Calculated properties

* SnRu<sub>5</sub>Hf<sub>4</sub> (101) in #123, thickness t = 9.5 Å: LDA work function 3.5 eV
* MgSc2Ir, (110) film, about 9 Å thick (on the ordered crystal's own axes), with Rh for the outermost Ir: HISS work function 3.7 eV
* IrBa<sub>2</sub>O<sub>3</sub> (010) in #71, thickness t = 4.0 Å: r²SCAN+D3(BJ) (remark: doubtful) work function 1.7 eV
* GaO in Imm2, (110) surface, 5.8 Å film: HSE06 work function 5.1 eV
* La<sub>4</sub>Mg<sub>5</sub>Ca (101) in #123, thickness t = 15.4 Å: r²SCAN work function 3.0 eV
* GaZnIr<sub>2</sub> (110) in #123, thickness t = 8.5 Å: r²SCAN work function 5.0 eV
* Ni<sub>2</sub>PdPt (11-20) in #166, thickness t = 4.0 Å: HSE06 (remark: doubtful) work function 4.3 eV
* Zn<sub>3</sub>Ag<sub>3</sub>Mg (10-10) in #176, thickness t = 13.0 Å: PBEsol work function 4.6 eV
* Hf<sub>8</sub>C<sub>2</sub>N<sub>3</sub> (100) in #12, thickness t = 10.5 Å: HSE06 work function 4.8 eV
* MoCu in P4/mmm, (101) surface, 8.7 Å film: SCAN+rVV10 work function 5.1 eV
* L21 AlMn<sub>2</sub>Ti (110), thickness t = 4.2 Å: LDA (remark: doubtful) work function 4.2 eV
* InBi<sub>3</sub>Sb<sub>2</sub>Te<sub>9</sub>, neutral Te vacancy defect (site 2 of 9) in a sheet, 30 atoms/cell: PBEsol (remark: doubtful) work function 4.6 eV